Computed values

ZrCo<sub>3</sub>B [#221] (keeping the ZrRh<sub>3</sub>B lattice) was studied in GAM, where its magnetization M equals 0.61 μ_B/atom.